{"formula": "reaction IrF6* + Si* → IrF5* + SiF* on Si-terminated IrSi(011) (axes b < a < c) precovered with 7.6 Si per nm²", "case": "1.57 nm² cell", "xc": "rev-vdW-DF2", "remark": "this method missed its lab check on clean surfaces' barriers; the surface itself rearranges; an adsorbed state may be short-lived; it may split as it lands; only an estimate, as no saddle converged; the top lies below the separated reactants or products", "energy barrier measured from the isolated adsorbed reactants [eV]": -0.22}
{"formula": "As2GaIn", "case": "primary knock-on indium atom, CuAu-ordered zinc blende structure, bonded to 4 As, 144-atom cell at 0 K, kicked along [-0.52 -0.3 1], 24° from pointing at a bonded neighbour, on a line that passes 1.1 Å from the As atom 2.4 Å ahead, one trajectory after a recoil of 17.2 eV", "xc": "HSE06 on r²SCAN geometries", "remark": "not checked against measurements", "stored energy E_stored of the displacement damage after structural relaxation [eV]": 5.27}
{"formula": "amorphous oxide of In and Ga in the atomic ratio 1:2", "case": "O atom (neighbours Ga at 1.91 Å (which has 4 O), Ga at 1.91 Å (5 O), In at 2.12 Å (6 O), In at 2.58 Å (6 O)), defect-free, quenched sample 4, 1 eV broadening, energy scale calibrated to ZnO's measured peak", "xc": "r²SCAN with a full core hole", "remark": "not checked against measurements; a learned potential made the glass", "O K-edge absorption cross section at the 1st of 3 peaks [Mb]": 1.08, "O K-edge XAS intensity at the top of peak 2 of 3 (as a cross section) [Mb]": 0.99, "O K-edge absorption cross section at the 3rd of 3 peaks [Mb]": 0.84}
{"formula": "α-Al2O3", "sg": "R-3c", "case": "Cr on Al's site, charge -1, spin 2, about C1 symmetry, nucleus: Cr with 6 O at 1.97 to 2.20 Å, part of the defect and with the most spin", "xc": "DD-PBE0 on HSE06 geometries", "remark": "not checked against measurements", "⁵³Cr quadrupole coupling constant [MHz]": -38.3}